Calculated properties

| Formula | Case | Method | Remark | Result |
|---|---|---|---|---|
| gas-phase dissociative electron attachment e⁻ + GaMe2(GeH3) → GaMe2⁻ + GeH3 | - | B2GP-PLYP-D3(BJ)//ωB97X-D3(BJ) | not checked against measurements | thermochemical threshold energy at 0 K 2.01 eV |
| amorphous In-Ga mixed oxide with a molar In-to-Ga ratio of 1:2 | O atom (bonded to 2 In and 2 Ga; to 1 In and 2 Ga without the defect; 2.93 Å from the defect) at an O vacancy (charge +2; the missing O was bonded to 1 In and 2 Ga; nearest metals Ga at 1.8 Å, Ga at 2.2 Å, In at 2.7 Å, Ga at 3.5 Å and Ga at 3.5 Å) | r2SCAN meta-GGA | such values missed their lab check; a learned potential made the glass; includes a lasting rearrangement of the glass | quadrupole coupling C_Q of ¹⁷O 3.27 MHz; field-gradient asymmetry η 0.75 |
| HCOOH* dissociation to CHOH* + O* on CO/Rh(111) with 6.0 CO species/nm² | cell cross-section 1.01 nm^2 | RPBE//rev-vdW-DF2 | - | activation barrier from the adsorbed reactant 1.61 eV; reverse activation barrier from the separately adsorbed products 0.61 eV; energy of the transition state relative to the gas-phase reactant 1.40 eV |
| amorphous Al2O3 with 7.2×10¹⁴ OH/cm² | reaction O-H* + Mo(MeCp)(CO)2(NO) → O-Mo(CO)2(NO)* + MeCpH (Mo(MeCp)(CO)2(NO) = dicarbonyl(methylcyclopentadienyl)(nitrosyl)molybdenum) at a full inhibitor layer of (dimethylamino)trimethylsilane (bound by SiMe3(NMe2) + H* → SiC3H9* + C2H7N; 2.7 per nm²), at a gas pressure of 10 Pa, in a 1.11 nm² simulation cell | transition-state theory on r2SCAN+rVV10 | not checked against measurements; from a constrained structure, not a true saddle; one patch of a glass that a learned potential made; the slab has a lower form; with estimated vibrations | Arrhenius activation energy of the reaction from the adsorbed state (250 °C) 2.41 eV; log10 of the prefactor of the reaction from the adsorbed state in s⁻¹ (250 °C) 11.7; log10 of the rate constant of the reaction from the adsorbed state in s⁻¹ (250 °C) -11.5; log10 of the reverse rate constant in s⁻¹ (250 °C) 12.3; log10 of the reaction probability per collision (250 °C) -23.2 |
| fragmentation of an isolated RuCl3(NH2) molecule into RuCl3⁻ and NH2 upon electron attachment | - | r2SCAN-D4//ωB97X-D3(BJ) | not checked against measurements | thermochemical threshold energy at 0 K -0.99 eV |
| Br atom transfer from adsorbed SiBr2 to the Si-terminated C54-TiSi2(111) surface, leaving SiBr* | - | rev-vdW-DF2 | this method missed its lab check | activation barrier from the adsorbed reactant 0.50 eV; energy of the transition state relative to the gas-phase reactant -1.54 eV |
| Al4/Al(111) | lowest-energy structure found, unreacted with the surface | DFT (PBEsol) | the same calculation in r2SCAN+rVV10 missed its lab check | binding energy per atom against isolated adatoms (positive if bound) 0.42 eV; energy to detach one atom as an isolated adatom 0.62 eV; energy per atom relative to the bulk metal 0.42 eV; binding energy per atom against free atoms (positive if bound) 3.39 eV; energy to split into adsorbed clusters of 2 and 2 atoms 0.85 eV |
| dissociative electron ionisation of an isolated CH3CHFCH3 molecule giving neutral CH3CFCH3, H⁺ and 2 outgoing electrons | parent molecule: 2-fluoropropane | B2GP-PLYP-D3(BJ)//ωB97X-D3(BJ) | this method's mean absolute error is over its lab check's limit | thermochemical threshold energy at 0 K 17.62 eV |
| ferroelectric Pca2_1 Hf0.5Zr0.5O2(001) film sandwiched between Ti-terminated TiN(111) electrodes under short-circuit conditions | ordered-alloy film of 8 cation layers, rocksalt TiN strained to the film lattice, monodomain with sharp interfaces, P relative to cubic fluorite, 1/2 F added per outermost cation at the top interface, P directed toward the top electrode | PBEsol on r2SCAN+rVV10 geometries | not checked against measurements; the reference film became distorted at an interface; includes any change in the interface's reconstruction | energy change from the stoichiometric interface (relative to F2 at 0 K, uncorrected) -4.57 eV per F added |
| the gas-phase dissociative electron attachment e⁻ + In(dmp) → In + dmp⁻ | dmp: 3-dimethylaminopropyl | B2GP-PLYP-D3(BJ)//ωB97X-D3(BJ) | not checked against measurements | thermochemical threshold energy at 0 K 2.59 eV |
| amorphous HfO2 with 6.7×10¹⁴ OH/cm² | reaction OH* + MeSH → SMe* + H2O (MeSH = methanethiol), at a gas pressure of 10 Pa, in a 1.19 nm² simulation cell | transition-state theory on rev-vdW-DF2//r2SCAN+rVV10 | this method missed its lab check on sticking probabilities; an unconfirmed saddle; one patch of a glass that a learned potential made; the saddle may be that of another motion; with estimated vibrations | Arrhenius activation energy of the reaction from the adsorbed state (250 °C) 0.42 eV; log10 of the rate constant of the reaction from the adsorbed state in s⁻¹ (250 °C) 9.4; log10 of the reaction probability per collision (250 °C) -2.7 |
| amorphous In-Ga-Zn oxide (In:Ga:Zn = 5:1:6) | O atom (neighbours Ga at 1.91 Å (which has 3 O), Zn at 1.96 Å (4 O), Zn at 2.02 Å (4 O), Zn at 2.05 Å (4 O); 2.48 Å from the defect) at an O vacancy (charge 0; the missing O was bonded to 1 In, 1 Ga and 2 Zn; nearest metals Ga at 1.5 Å, In at 2.0 Å, Zn at 2.1 Å, Zn at 2.8 Å and Zn at 2.9 Å), 1 eV broadening, energy scale calibrated to ZnO's measured peak | r2SCAN with half a core hole | such values missed their lab check; a learned potential made the glass | onset of the O K-edge absorption (where the cross-section reaches 0.25 Mb) 532.40 eV; centroid of the O K-edge absorption (over 528 to 548 eV) 538.78 eV; peak energy of the O K-edge absorption (1st of 2 peaks) 536.3 eV; peak energy of the O K-edge absorption (2nd of 2 peaks) 543.7 eV |